r2SCAN with half a core hole predicts that a random O atom in amorphous oxide with a metal composition of In:Ga:Zn = 1:2:1 (in the absence of defects) (remark: such values missed their lab check; a learned potential made the glass) has a centre of gravity of the oxygen K-edge X-ray absorption from 528 to 548 eV, with 1 eV broadening and the energy scale set by the measured ZnO peak, largest of 32 site values of 539.57 eV, an O K-edge centroid scatter (1σ, 32 sites) of 0.32 eV, a spectral centroid Ec of the O K-edge absorption over 528–548 eV at 1 eV broadening, calibrated using the measured ZnO peak and averaged over the 3 sites with 2 Ga + 1 Zn coordination of 539.09 eV, a spectral centroid Ec of the O K-edge absorption over 528–548 eV at 1 eV broadening, calibrated using the measured ZnO peak and averaged over the 4 sites with 2 In + 1 Ga coordination of 538.76 eV, a spectral center of mass of the oxygen K-edge XAS within 528–548 eV, after 1 eV broadening and alignment to the measured ZnO peak, mean over the 4 oxygen sites whose bonded neighbors are 2 indium, 1 gallium and 1 zinc of 538.98 eV and a spectral centroid Ec of the O K-edge absorption over 528–548 eV at 1 eV broadening, calibrated using the measured ZnO peak and averaged over the 5 sites with 1 In + 2 Ga coordination of 538.89 eV.